First-principles data

Task: estimate the r2SCAN result for orthorhombic Y11Ni4Al9 in Cmmm, no. 65.
Answer: resistivity times mean free path along worst axis 68.9 ×10⁻¹⁶ Ω m²

Task: estimate the r2SCAN result for tetragonal Sc2RhGa in P4/mmm, no. 123.
Answer: permittivity at 633 nm (ε1) -0.90 and permittivity at 633 nm (ε2) 14